Simulation summary

When the complex formed by a Ge dopant on an Al site and a Sc dopant on an Al site in AlN (aluminium nitride) (in its lowest form at each charge) is calculated with HSE (remark: not checked against measurements), the hydrostatic strain-induced shift in formation energy for charge state q = +1 at ΔV/V = -1.5%, with E_F at the valence band maximum is 152 meV, the hydrostatic strain-induced shift in formation energy for charge state q = +1 at ΔV/V = +1.5%, with E_F at the valence band maximum is -146 meV, the E_form(ε_biax = -2%) − E_form(ε_biax = 0), (001) plane, q = +1, E_F = E_V is 190 meV, the E_form(ε_biax = +2%) − E_form(ε_biax = 0), (001) plane, q = +1, E_F = E_V is -188 meV, the formation enthalpy change of the defect in charge state +1 with uniaxial loading along [100] to -1% strain, preferred orientation, Fermi energy at the valence-band edge is 23 meV and the formation enthalpy change of the defect in charge state +1 with uniaxial loading along [100] to +1% strain, preferred orientation, Fermi energy at the valence-band edge is -41 meV. We ran HSE on N on C's site next to a vacancy of Si in 3C-SiC (space group F-43m) (in its lowest form at each charge) (remark: the spin is unsure; not checked against measurements) and found that its hydrostatic strain-induced shift in formation energy for charge state q = -1 at ΔV/V = -1.5%, with E_F at the valence band maximum is -12 meV, its hydrostatic strain-induced shift in formation energy for charge state q = -1 at ΔV/V = +1.5%, with E_F at the valence band maximum is -2 meV, its E_f(ε) − E_f(0) for charge state q = -1 with E_F at the VBM, biaxial strain ε = -2% in the (001) plane, most favorable orientation is -168 meV, its E_f(ε) − E_f(0) for charge state q = -1 with E_F at the VBM, biaxial strain ε = +2% in the (001) plane, most favorable orientation is -205 meV, its formation enthalpy change of the defect in charge state -1 with uniaxial loading along [110] to -1% strain, preferred orientation, Fermi energy at the valence-band edge is -116 meV and its formation enthalpy change of the defect in charge state -1 with uniaxial loading along [110] to +1% strain, preferred orientation, Fermi energy at the valence-band edge is -79 meV. When the complex formed by a Ba dopant on a Hf site and a C dopant on an O site in m-hafnium(IV) oxide (in its lowest form at each charge) is calculated with HSE (remark: not checked against measurements), the hydrostatic strain-induced shift in formation energy for charge state q = +2 at ΔV/V = -1.5%, with E_F at the valence band maximum is 333 meV, the hydrostatic strain-induced shift in formation energy for charge state q = +2 at ΔV/V = +1.5%, with E_F at the valence band maximum is -374 meV, the E_form(ε_biax = -2%) − E_form(ε_biax = 0), (001) plane, q = +2, E_F = E_V is 366 meV, the E_form(ε_biax = +2%) − E_form(ε_biax = 0), (001) plane, q = +2, E_F = E_V is -546 meV, the change in defect formation energy at -1% strain under uniaxial stress along [100], charge state +2, Fermi level at the VBM is 25 meV and the change in defect formation energy at +1% strain under uniaxial stress along [100], charge state +2, Fermi level at the VBM is -47 meV. When Na on Ga's site in zinc-blende GaAs (space group F-43m) (in its lowest form at each charge) is calculated with HSE, the hydrostatic strain-induced shift in formation energy for charge state q = -1 at ΔV/V = -1.5%, with E_F at the valence band maximum is 88 meV, the hydrostatic strain-induced shift in formation energy for charge state q = -1 at ΔV/V = +1.5%, with E_F at the valence band maximum is -92 meV, the E_f(ε) − E_f(0) for charge state q = -1 with E_F at the VBM, biaxial strain ε = -2% in the (001) plane, most favorable orientation is 15 meV, the E_f(ε) − E_f(0) for charge state q = -1 with E_F at the VBM, biaxial strain ε = +2% in the (001) plane, most favorable orientation is -310 meV, the formation enthalpy change of the defect in charge state -1 with uniaxial loading along [110] to -1% strain, preferred orientation, Fermi energy at the valence-band edge is -42 meV and the formation enthalpy change of the defect in charge state -1 with uniaxial loading along [110] to +1% strain, preferred orientation, Fermi energy at the valence-band edge is -80 meV. When the complex formed by a substitutional B impurity and a substitutional O impurity in cubic diamond (carbon) (in its lowest form at each charge) is calculated with HSE, the hydrostatic strain-induced shift in formation energy for charge state q = +1 at ΔV/V = -1.5%, with E_F at the valence band maximum is 120 meV, the hydrostatic strain-induced shift in formation energy for charge state q = +1 at ΔV/V = +1.5%, with E_F at the valence band maximum is -121 meV, the E_f(ε) − E_f(0) for charge state q = +1 with E_F at the VBM, biaxial strain ε = -2% in the (001) plane, most favorable orientation is 407 meV, the E_f(ε) − E_f(0) for charge state q = +1 with E_F at the VBM, biaxial strain ε = +2% in the (001) plane, most favorable orientation is -49 meV, the formation enthalpy change of the defect in charge state +1 with uniaxial loading along [110] to -1% strain, preferred orientation, Fermi energy at the valence-band edge is 109 meV and the formation enthalpy change of the defect in charge state +1 with uniaxial loading along [110] to +1% strain, preferred orientation, Fermi energy at the valence-band edge is -20 meV.